DFT results

According to r2SCAN+rVV10, a Cl atom (bonded to 3 Mo of the surface; one of 2 alike) of the adsorbed product of the step MoO2Cl* → MoO2* + Cl* (earlier: MoO2Cl2 dissociates at its bond to Cl) on bare Mo(110) (coverage 0.89 per nm²) (remark: the product may have lower forms) has a shortest bond length Cl-Mo (to the surface) of 2.51 Å, a longest bond length Cl-Mo (to the surface) of 2.57 Å and a height above the adsorbate-free surface's top heavy atom of 1.9 Å.